Calculated properties

(101)-oriented alpha-cristobalite SiO$_2$ with a silanol number of 4.9 OH/nm2 (all single silanols), reaction O-H* + Mg(EtCp)2 → O-Mg(EtCp)* + EtCpH (first ligand exchange), 1.63 nm² cell / HSE06-D3(BJ)//r²SCAN+rVV10 with a ωB97M-V cluster correction (remark: r2SCAN+rVV10 missed its lab check on barriers; the path ends above the lowest product, and the step's own rise may be far lower) / overall barrier height including desorption, max(E$_j$ − E$_i$) over all states i and later states j: 1.13 eV
inward diffusion of B at the Ru(10-11) surface, 1.5 B atoms/nm², from its most stable site on the surface to that up to 2.15 Å deep / rev-vdW-DF2 (remark: not checked against measurements) / overall barrier height excluding zero-point energy: 1.86 eV / ZPE correction to the activation energy: -0.03 eV / kinetic prefactor (300 °C): 1e+13 s⁻¹